First-principles data

- cubic SRO (space group Pm-3m): DFT (r2SCAN) (remark: doubtful) net magnetic moment μ 0.45 μ_B/atom [experimental value: SrRuO3 (perovskite): saturation moment per atom 0.32 μB (approximate, ground state)]
- V2NdSrO5 (space group P4/mmm): DFT-PBEsol (remark: doubtful: the cells may be in different spin or electronic states, so their differences needn't come from the stated change) net magnetic moment μ 0.38 μ_B/atom
- WVO5 (space group Pmn2_1), +1.2% (001) biaxial strain: DFT (r2SCAN) net magnetic moment μ 0.14 μ_B/atom
- FeVC (space group P3m1), external pressure of 2 GPa: DFT-PBEsol net magnetic moment μ 0.26 μ_B/atom
- Mn4NaO8 (space group C2/m): DFT (r2SCAN) net magnetic moment μ 1.00 μ_B/atom
- hcp nickel, -1.5% (0001) biaxial strain: rSCAN net magnetic moment μ 0.67 μ_B/atom [experimental value: unstrained Ni (Fm-3m): saturation moment per atom 0.6 μB (bulk)]
- awaruite (FeNi3): revTPSS net magnetic moment μ 1.21 μ_B/atom [experimental value: saturation moment per atom 1.22 μB (single crystal, 300 K, atomically ordered, volume magnetization)]
- Ba2VRuO6 (space group P4/mmm), +1.2% shear strain between [100] and [001]: DFT-PBE (remark: doubtful) net magnetic moment μ 0.15 μ_B/atom
- Ni2LuF8 (space group I-42m): DFT (r2SCAN) net magnetic moment μ 0.46 μ_B/atom
- barium monoferrite (Fe2BaS4) (space group I4/m): DFT-PBE net magnetic moment μ 0.00 μ_B/atom
- Co2NiGe (space group Fm-3m): DFT-PBE net magnetic moment μ 0.66 μ_B/atom
- CrV2Mg2O8 (space group Cmce): PBE+U net magnetic moment μ 0.31 μ_B/atom